Simulation summary

1. yttrium lutetium phosphide Y4LuP5 (space group I4/m), +2% (001) biaxial strain: DFT (PBEsol) reflectance at 589 nm 37.77 %, refractive index at 589 nm 3.179, extinction coefficient at 589 nm 1.723, refractive index at 193 nm 1.745, extinction coefficient at 193 nm 2.290
2. zirconium molybdenum chromium nitride ZrMo2CrN4 (space group P3m1): DFT (PBEsol) reflectance at 589 nm 63.22 %, refractive index at 589 nm 2.582, extinction coefficient at 589 nm 3.905, refractive index at 193 nm 2.375, extinction coefficient at 193 nm 2.006
3. chromium tin oxide CrSn2O6 (space group P4_2/mnm): DFT (PBEsol) reflectance at 589 nm 19.68 %, refractive index at 589 nm 2.487, extinction coefficient at 589 nm 0.476, refractive index at 193 nm 1.854, extinction coefficient at 193 nm 1.311
4. Ag5 Br1 F4 (space group I4/m): DFT (PBEsol) reflectance at 589 nm 27.62 %, refractive index at 589 nm 2.885, extinction coefficient at 589 nm 0.922, refractive index at 193 nm 1.640, extinction coefficient at 193 nm 0.849
5. calcium manganese oxide CaMn7O12 (space group Im-3): DFT (r2SCAN) (remark: not the ground state) reflectance at 589 nm 13.03 %, refractive index at 589 nm 2.017, extinction coefficient at 589 nm 0.418, refractive index at 193 nm 1.670, extinction coefficient at 193 nm 1.071
6. alpha-Ta2C, [1-100], [0001] shear strain component = +3.38%: TASK reflectance at 589 nm 50.49 %, refractive index at 589 nm 3.486, extinction coefficient at 589 nm 2.835, refractive index at 193 nm 2.206, extinction coefficient at 193 nm 2.133
7. NaAu5Zn intermetallic (space group I-4m2), same cell size and shape as SrAu5Zn: DFT (r2SCAN) reflectance at 589 nm 70.60 %, refractive index at 589 nm 1.837, extinction coefficient at 589 nm 4.116, refractive index at 193 nm 1.018, extinction coefficient at 193 nm 1.359
8. As4 Bi1 La5 (space group I4/mmm), under uniaxial strain of -2% in the [110] direction: v2-sregTM reflectance at 589 nm 33.92 %, refractive index at 589 nm 3.088, extinction coefficient at 589 nm 1.408, refractive index at 193 nm 1.376, extinction coefficient at 193 nm 2.099
9. Ta4Mo3 intermetallic (space group I4/mmm), under uniaxial strain of +1% in the [100] direction: DFT (PBEsol) reflectance at 589 nm 56.73 %, refractive index at 589 nm 3.494, extinction coefficient at 589 nm 3.478, refractive index at 193 nm 1.014, extinction coefficient at 193 nm 3.127
10. Ge1 Ni3 Ru1 Si1 (space group P-6m2): DFT (PBEsol) reflectance at 589 nm 51.89 %, refractive index at 589 nm 2.501, extinction coefficient at 589 nm 2.922, refractive index at 193 nm 2.112, extinction coefficient at 193 nm 2.481
11. strontium thallium phosphide SrTl2P2 (space group P6_3/mmc): LAK reflectance at 589 nm 42.40 %, refractive index at 589 nm 3.616, extinction coefficient at 589 nm 1.950, refractive index at 193 nm 1.042, extinction coefficient at 193 nm 2.115
12. Nb3MoRu2 intermetallic (space group P4/mmm): DFT (PBEsol) reflectance at 589 nm 66.43 %, refractive index at 589 nm 4.149, extinction coefficient at 589 nm 4.788, refractive index at 193 nm 0.913, extinction coefficient at 193 nm 3.101
13. cerium nickel silicide CeNiSi (space group P6_3/mmc): DFT (PBEsol) (remark: doubtful: differences from other cells or methods may come from unequal k-meshes, smearings or other settings) reflectance at 589 nm 55.67 %, refractive index at 589 nm 2.779, extinction coefficient at 589 nm 3.285
14. Mn1 N1 S1 Sc1 (space group P4/mmm): mBEEF reflectance at 589 nm 24.70 %, refractive index at 589 nm 2.824, extinction coefficient at 589 nm 0.615, refractive index at 193 nm 2.018, extinction coefficient at 193 nm 1.777
15. Al3 Au2 Hf1 Pt1 Zr2 (space group Amm2), -4.5% (001) biaxial strain: OFR2 reflectance at 589 nm 52.98 %, refractive index at 589 nm 3.513, extinction coefficient at 589 nm 3.085, refractive index at 193 nm 1.865, extinction coefficient at 193 nm 2.159
16. MgPd3Cu2 intermetallic (space group P-3m1): r2SCAN-L reflectance at 589 nm 63.24 %, refractive index at 589 nm 2.224, extinction coefficient at 589 nm 3.716, refractive index at 193 nm 0.968, extinction coefficient at 193 nm 1.317
17. rock-salt SnTe, under uniaxial strain of +0.5% in the [111] direction: TM reflectance at 589 nm 70.87 %, refractive index at 589 nm 3.063, extinction coefficient at 589 nm 5.055, refractive index at 193 nm 1.303, extinction coefficient at 193 nm 2.253; vs lab value: unstrained SnTe (Fm-3m): refractive index = 6.5 (at 1000 nm, 298 K)
18. C2 Si5 Sn1 (space group Pmm2), [010], [100] shear strain component = +1.8%: DFT (r2SCAN) reflectance at 589 nm 57.19 %, refractive index at 589 nm 3.630, extinction coefficient at 589 nm 3.533, refractive index at 193 nm 1.038, extinction coefficient at 193 nm 2.613
19. Pb3 S1 Se3 Sn1 (space group I4mm): DFT (PBEsol) reflectance at 589 nm 57.45 %, refractive index at 589 nm 5.722, extinction coefficient at 589 nm 2.933, refractive index at 193 nm 1.120, extinction coefficient at 193 nm 1.442
20. 8H-SiC (space group P6_3mc), [11-20], [1-100] shear strain component = +3.6%: G0W0+BSE reflectance at 589 nm 21.12 %, refractive index at 589 nm 2.701; vs lab value: unstrained SiC (phase not stated): refractive index = 2.654
21. Cd1 S1 Se1 Sn1 (space group P2/m), -2.4% biaxial strain parallel to (001), zero out-of-plane strain: DFT (r2SCAN) (remark: doubtful: differences from other cells or methods may come from unequal k-meshes, smearings or other settings) reflectance at 589 nm 48.36 %, refractive index at 589 nm 3.948, extinction coefficient at 589 nm 2.469
22. barium lutetium manganese oxide BaLuMn2O6 (space group P4/mmm): DFT (PBEsol) reflectance at 589 nm 15.72 %, refractive index at 589 nm 2.009, extinction coefficient at 589 nm 0.693, refractive index at 193 nm 2.215, extinction coefficient at 193 nm 1.073, lowest optical phonon at the zone centre (negative if imaginary) -109.0 cm⁻¹
23. Ti4NbGa3 (space group I4/mmm): LAK reflectance at 589 nm 55.09 %, refractive index at 589 nm 3.562, extinction coefficient at 589 nm 3.303, refractive index at 193 nm 1.455, extinction coefficient at 193 nm 2.357
24. Nb (space group Im-3m), +0.8% biaxial strain in the (110) plane: AM05 reflectance at 589 nm 55.59 %, refractive index at 589 nm 3.259, extinction coefficient at 589 nm 3.349, refractive index at 193 nm 0.716, extinction coefficient at 193 nm 2.723; vs lab value: unstrained Nb (Im-3m): refractive index = 2.83 (at 632.8 nm)